DFT results

rev-vdW-DF2 gives neutral H(i) in In3AuCa3Ge2 in No. 157 (27-atom simulation cell, with respect to the elemental phases) (remark: doubtful: it includes the strain energy of another functional's geometry) a defect formation energy of 0.47 eV. PET-OMat-S (machine-learned potential) predicts that neutral V(Rb) in Mg4RbP2As in No. 123 (32-atom simulation cell, with respect to the elemental phases) has a defect formation energy of 2.24 eV. r2SCAN gives neutral V(Nb) in Nb2La2O5S2 in No. 139 (33-atom simulation cell, with respect to the elemental phases) a defect formation energy of 0.76 eV. HSE06 predicts that neutral Pt(Ge) (7-fold site) in Al6PtY2Ge4 in No. 166 (52-atom simulation cell, with respect to the elemental phases) (remark: doubtful: it includes the strain energy of another functional's geometry) has a defect formation energy of -1.21 eV. r²SCAN+D3(BJ)-ATM gives neutral V(Zn) (next to 2 Pd and 8 Zn) in Zn11PdZr in No. 2 (26-atom simulation cell, with respect to the elemental phases) a defect formation energy of 1.09 eV. r²SCAN+SOC gives a neutral Sb-on-In antisite in InGa2AlSb4 in Amm2 (32-atom cell, from the pure elements) (remark: doubtful: it includes the strain energy of another functional's geometry) a defect formation energy of 1.96 eV. PET-MAD-S 1.6 (machine-learned potential) predicts that neutral Sn(Si) (next to 2 C) in GeSi3C3Sn in No. 5 (32-atom simulation cell, with respect to the elemental phases) has a defect formation energy of 2.12 eV. revTPSS gives neutral V(I) in CaSrNI in No. 186 (32-atom simulation cell, with respect to the elemental phases) (remark: doubtful: it includes the strain energy of another functional's geometry) a defect formation energy of 3.38 eV. BEEF-vdW predicts that neutral V(In) in In8CuAg3 in No. 89 (24-atom simulation cell, with respect to the elemental phases) (remark: doubtful: it includes the strain energy of another functional's geometry) has a defect formation energy of 0.45 eV. r2SCAN predicts that neutral V(Ge) (site 5 of 7) in Ge7Si3C4 in No. 8 (42-atom simulation cell, with respect to the elemental phases) has a defect formation energy of -0.85 eV. PBEsol predicts that neutral N(i) in Pd4Rh in No. 166 (35-atom cell, Pd-rich growth conditions) has a defect formation energy of 0.97 eV. rMS-RPBEl gives a neutral Se vacancy (next to 2 Mo and 1 Nb) in a sheet of NbMoSe4 (36-atom cell, from the pure elements) (remark: doubtful: it includes the strain energy of another functional's geometry) a defect formation energy of 2.31 eV.